Computed values

r²SCAN+rVV10 run on ordered Ba₀.₅Sr₀.₅I₂ in Imma, orthorhombic finished: density ρ = 4.21 g/cm^3, E_compound − E_competing phases = 69 meV atom⁻¹, cohesive energy = 3.62 eV per atom
r²SCAN+rVV10 run on CsSnTeSe₂ in P-1, triclinic finished: density ρ = 4.99 g/cm^3, E_compound − E_competing phases = 12 meV atom⁻¹, cohesive energy = 3.19 eV per atom